Simulation summary

Formula; Functional; Remark; n-type Schottky barrier [eV]; p-type Schottky barrier [eV]
H-terminated diamond(111) contacted by YCu2; r²SCAN with HSE06 band edges; this method failed its lab check; 3.56; 1.74
Ge(110) contacted by ZrAg; r²SCAN with HSE06 band edges; this method failed its lab check; 0.58; 0.07
Al(100)/TeO2(100) contact; r²SCAN+rVV10 with HSE06 band edges; this method failed a lab check: a barrier's change between two metals on one substrate; 1.49; 2.64
Zr2Ag on c-BN(110); r²SCAN with HSE06 band edges; this method failed its lab check; 3.12; 2.66